Simulation summary

Crystal & Space group & Theory & Result \\
\hline
La5Pb3 & P63/mcm & r2SCAN & La 5d electron count per atom (filled states) 2.0; centroid of the occupied La 5d PDOS (E$_{F}$ = 0) -1.33 eV; La 4f electron count per atom (filled states) 0.1; centroid of the occupied La 4f PDOS (E$_{F}$ = 0) -1.03 eV; Pb 6s electron count per atom (filled states) 1.5; centroid of the occupied Pb 6s PDOS (E$_{F}$ = 0) -8.27 eV \\
ordered Cs$_{0.5}$Rb$_{0.5}$BiO$_{2}$ & C2 & r2SCAN & Bi 6p electron count per atom (filled states) 1.6; Bi 6p-band center vs. VBM (occupied states) -2.88 eV; O 2p electron count per atom (filled states) 5.1; O 2p-band center vs. VBM (occupied states) -1.85 eV \\